Zn4Mg4La3(121) slab (Immm), Mg termination above Zn; r²SCAN; surface formation energy: 0.85 J/m^2
MnZrGe(101) slab (Pnma), ZrGe termination above Zr; r²SCAN; surface formation energy: 2.01 J/m^2
Mg3Au (P-3c1), (10-11) surface, ending in half a plane of MgAu over Mg; r²SCAN; surface formation energy: 1.07 J/m^2
ZnBa3ON2(110) slab (P4/mmm), ZnBa3ON2 termination above ZnBa3ON2; r²SCAN; surface formation energy: 0.39 J/m^2
C2H4LiO5P (P21/c), (021) surface, ending in H over half a plane of H, LiO and 2 O; r2SCAN+rVV10; surface formation energy: 0.37 J/m^2
Sr2PtIrO6 (C2/m), (31-1) surface, ending in O over O, O and Sr; r²SCAN; surface formation energy: 0.95 J/m^2
Ru2ScSr6O12(001) slab (C2/m), O termination above 2 O; r²SCAN; surface formation energy: 0.78 J/m^2
Al2Mn3B2(010) slab (Cmmm), a half layer of Mn termination above Al; r²SCAN; surface formation energy: 1.80 J/m^2
Ga2TaSbO8 (Cmmm), (010) surface, ending in 2 O over Ga2TaSbO4; r²SCAN; surface formation energy: 0.50 J/m^2
SnAgMg2(100) slab (P4/mmm), a half layer of Mg termination above AgSn; r²SCAN; surface formation energy: 0.79 J/m^2
C22H24CuN4O4(111) slab (P-1), H termination above a half layer of H, a half layer of H and NH; r2SCAN+rVV10; surface formation energy: 0.17 J/m^2
Hf4N(110) slab (Pm-3m), a half layer of Hf2N termination above 2 Hf; r²SCAN; surface formation energy: 2.33 J/m^2
Zn2Pd2Sc(001) slab (C2/m), Zn termination above Pd; r²SCAN; surface formation energy: 1.32 J/m^2
V3La5O7Se6(011) slab (Pmmn), OSe termination above La; r²SCAN; surface formation energy: 0.71 J/m^2
PdSr(001) slab (Cmcm), PdSr termination above PdSr; r²SCAN; surface formation energy: 0.79 J/m^2
V2GaO5(010) slab (P-1), 2 O termination above 2 O and GaVO2; r²SCAN; surface formation energy: 1.14 J/m^2
Cs2ZnN12(100) slab (Pca21), a half layer of N termination above N; r²SCAN; surface formation energy: 0.13 J/m^2
BeZn4S5(100) slab (I-4m2), BeZn4S5 termination above BeZn4S5; r²SCAN; surface formation energy: 0.55 J/m^2
Mo4Gd2O15(1-10) slab (P-1), O termination above Gd and O; r²SCAN; surface formation energy: 0.42 J/m^2
Mo6Co7 (R-3m), (10-11) surface, ending in Mo over Co; r²SCAN; surface formation energy: 3.01 J/m^2
C15 Pt2La(100) slab, a half layer of La termination above 2 Pt; r²SCAN; surface formation energy: 1.26 J/m^2
ScLaTeO6(10-12) slab (P-31c), O termination above 2 O; r²SCAN; surface formation energy: 1.04 J/m^2
CuLaS2(001) slab (P21/c), a half layer of S termination above Cu; r²SCAN; surface formation energy: 0.61 J/m^2
Ca5Si2N6(11-2) slab (C2/m), Ca termination above Ca2N2; r²SCAN; surface formation energy: 1.02 J/m^2